First-principles data

Task: estimate the DD-PBE0 on HSE06 geometries result for Ti-site Ag in tetragonal SrTiO3 in I4/mcm (charge -1, spin 1, about C1 symmetry, nucleus: Ag with 6 O at 2.07 to 2.09 Å, part of the defect and with the most spin) (remark: transition-metal guests' couplings missed their lab check; some of the distortion may be the host's own; the orbital term is left out, and may be large).
Answer: silver-107 anisotropic hyperfine interaction parameter b (with A∥ = a + 2b) 0.29 MHz